crystal  case  theory  remark  energy of the transition state less that on the clean surface, both relative to the gas [eV]
reaction Ru(PhEt)(chd)* → Ru(chd)* + PhEt* on Ru(0001) precovered with 7.5 NH per nm²  1.59 nm² cell, PhEt: ethylbenzene, chd: 1,3-cyclohexadiene  r2SCAN+rVV10//rev-vdW-DF2  the same calculation in rev-vdW-DF2 missed its lab check on clean surfaces' barriers; the clean surface's value is doubtful; DFT didn't follow the whole path; it binds differently on the clean surface  1.14